DFT results

Rb₂HgCdSb₂ (P-6m2) was studied in HSE06, where its calculated band gap Eg equals 0.00 eV. Ba₂CeTa₂N₆ (I4/mmm) was studied in r2SCAN, where its mh* (ab plane) equals 0.82 m_e. Within r²SCAN+U, CuMn₂O₆ (P-31m) is found to have a volume per atom of 9.4 Å³/atom. The 121Sb Mössbauer spectrum of LaBiSb (Cmcm) was studied in r²SCAN+rVV10, where its Sb Mössbauer isomer shift with respect to InSb equals -1.34 mm/s, its signed quadrupole coupling constant (QCC) of Sb equals 13.98 mm/s, its EFG tensor eigenvalue Vzz for Sb equals -31.9 ×10²¹ V/m² and its EFG asymmetry parameter η at the Sb site equals 0.03. Cs₂TlF₅ (C2/m) was studied in r²SCAN shifted to the HSE06 gap, where its long-wavelength index of refraction equals 1.57, its high-frequency dielectric constant equals 2.45, its refractive index at 589 nm equals 1.58, its long-wavelength refractive-index anisotropy equals 0.019, its birefringence value (Δn) at λ = 589 nm equals 0.021 and its Abbe number equals 50. Mg₆NiCoO₈ (P4/mmm) was studied in r²SCAN+U, where its average QTAIM charge of Mg equals 1.75 e, its average QTAIM charge of Ni equals 1.26 e, its average QTAIM charge of Co equals 1.33 e and its average QTAIM charge of O equals -1.63 e. Within r2SCAN, VRhPt (C2/m) is found to have a ΔHf of -0.52 eV atom⁻¹. Within r²SCAN+U, NaCoInF₆ (P-31c) is found to have an elastic constant C11 of 104 GPa, an elastic constant C12 of 52.3 GPa, an elastic constant C13 of 29.4 GPa, an elastic constant C33 of 39.3 GPa, an elastic constant C44 of 21.9 GPa and an elastic constant C15 of 1.5 GPa. Ba₃Pd₇Ag₂ (R-3m) was studied in r2SCAN, where its calculated band gap Eg equals 0.00 eV. BaSrGeO₄ (P2₁/m) was studied in r2SCAN, where its elastic constant C11 equals 102 GPa, its elastic constant C12 equals 30.9 GPa, its elastic constant C13 equals 55.0 GPa, its elastic constant C22 equals 77.6 GPa, its elastic constant C23 equals 38.3 GPa and its elastic constant C33 equals 139 GPa. CaCrNiP₂ (I-4m2) was studied in r2SCAN, where its L* equals 72, its a* coordinate in CIELAB color space equals -2, its CIELAB b* equals 6 and its chroma C* equals 7. Within r2SCAN, Li₃Ce₂AgS₆ (C2/m) is found to have a calculated band gap Eg of 0.36 eV. CsHBrCl (Ima2) was studied in HSE06, where its calculated lowest direct bandgap equals 5.86 eV, its calculated electronic band gap Eg with SOC included equals 5.75 eV and its calculated minimum direct band gap with spin-orbit coupling equals 5.75 eV. K3Sr2TcO6 (C2/m) was studied in r2SCAN, where its electron effective mass at 17° from the normal to the bc plane equals 30 m_e and its electron m* (∥ b) equals 48 m_e. MgHgUI6 (P312) was studied in r²SCAN+rVV10, where its mh* (ab plane) equals 1.1 m_e and its hole effective mass along the c axis equals 0.45 m_e. Within r²SCAN+rVV10, C24H34O14 (P-1) is found to have an electron band mass of 3.40 m_e. Within r²SCAN+SOC, C₁₄H₁₁Cl₂NO (Cc) is found to have a r2SCAN band gap with spin-orbit coupling of 3.68 eV. Within r2SCAN, La₄RuPd (C2/c) is found to have a ΔHf of -0.43 eV atom⁻¹. Within r²SCAN+U+rVV10, CsK₂TiBr₆ (P1) is found to have a hole effective mass at 2° from the a* axis of 10 m_e and an effective hole mass 5° away from the [01−1] direction of 21 m_e. Within r²SCAN+rVV10, C13H19NO4S (P21) is found to have an electron effective mass along a of 15 m_e and an electron m* (∥ b) of 18 m_e. Tl₃BiPu₂Se₆ (C2/m) was studied in r²SCAN+rVV10, where its energy above hull (E_hull) equals 2 meV atom⁻¹, its cohesive energy (E_coh) equals 3.86 eV atom⁻¹, its density equals 8.28 g/cm^3 and its ΔEf with SOC equals -1.021 eV atom⁻¹. Within r2SCAN, Pt₂AuB₂ (I4/mmm) is found to have a number of electrons in occupied 5d states per Pt atom of 8.7, a Pt 5d-band center vs. EF (occupied states) of -4.78 eV, a number of electrons in occupied 5d states per Au atom of 9.7, an Au 5d-band center vs. EF (occupied states) of -4.46 eV, a number of electrons in occupied 2p states per B atom of 2.3 and a B 2p-band center vs. EF (occupied states) of -5.83 eV. Within r2SCAN, Fe2CuGa (P4/mmm) is found to have an EFG tensor eigenvalue Vzz for Ga of -4.01 ×10²¹ V/m², an EFG asymmetry parameter η at the Ga site of 0.00, a magnitude of e²qQ/h at the Ga site of 16.6 MHz and a frequency of the uppermost Ga NQR line of 8.28 MHz. Cs₂AuF₄ (P4/mmm) was studied in r2SCAN, where its m*_DOS (electrons) equals 19 m_e, its conduction band effective density of states Nc at 300 K equals 2.1e+21 cm⁻³, its E(next same-spin CB) − E(lowest CB) equals 1.42 eV, its density of states effective mass of holes equals 30 m_e, its Nv at 300 K equals 4.1e+21 cm⁻³ and its energy separation to the next valence band of the same spin equals 1.63 eV.